First-principles data

B2GP-PLYP-D3(BJ)//ωB97X-D3(BJ) gives gaseous NbF5(CO) (name: carbonylpentafluoroniobium) (remark: not checked against measurements) a first adiabatic ionization energy (cation relaxes to a rearranged structure) of 11.84 eV, an electron affinity at the fixed neutral geometry of 0.81 eV, an adiabatic electron affinity of 1.98 eV and a negative-ion vertical detachment energy of 2.77 eV. HSE06 predicts that an interstitial molybdenum atom in tetragonal barium titanate in P4mm (remark: the perfect host is probably unstable at 0 K) has a nearest-neighbor Mo-O distance (charge state 0) of 2.07 Å.